DFT results

With DFT (PBEsol), we obtain for the band of the wag of SiH2 bonded to C and Si (mixed with the rock of CH3 bonded to Si; one mode per cell) at the reacting site after the step SiH3CH3(g) → SiH2CH3* + H* (at the two atoms of one dimer (bare Si and bare Si)) on clean (2 × 1) Si(001) surface (cell area 2.4 nm²) (remark: the product may have lower forms) a harmonic wavenumber of 639 cm-1. Calculations on an O atom (bonded to 2 In and 2 Zn; 3.78 Å from the defect) at an O vacancy holding one H (charge +1; as H on metal; the missing O was bonded to 2 In and 1 Ga; nearest metals Ga at 1.8 Å, In at 2.3 Å, In at 2.4 Å, Ga at 3.3 Å and Zn at 3.4 Å) in InGaZnO4 (amorphous, low density, 4.75 g/cm³) with r2SCAN meta-GGA (remark: not checked against measurements; a learned potential made the glass; without the cell's charged background, about 0.2 eV higher per unit of positive charge; with the core hole its sign may differ) yield an initial-state O 1s binding-energy shift (relative to its element's mean in the defect-free film) of -0.22 eV and an initial-state O 1s binding-energy shift (relative to the same atom without the defect) of 0.04 eV. Calculations on a surface O atom (bonded to H and Si, and to Al of the adsorbate; 0.1 Å below the adsorbate-free surface's top heavy atom) beside the adsorbed product of the step O-AlMe2* + H2O → O-AlMe(OH)* + CH4 (earlier: AlMe3 monomer binds at O-H and loses Me as CH4) on α-cristobalite SiO2(101) with 4.9 single silanols per nm² (coverage 0.61 per nm²) with r2SCAN+rVV10 (remark: the product may have lower forms) yield a bond length O-H of 0.97 Å, a bond length O-Si of 1.69 Å and a bond length O-Al (to the adsorbate) of 1.98 Å. Calculations on Al on Si's site in beta-Si3N4 (space group P63/m) (charge -1, atom: Si with 4 N at 1.69 to 1.75 Å, 2.9 Å from the defect) with PBEsol ΔSCF on r2SCAN geometries (remark: such values missed their lab check; the frozen core may make Si's shifts 10 to 20% too large) yield a core-level Si 2p binding-energy shift (relative to the perfect crystal) of -0.71 eV.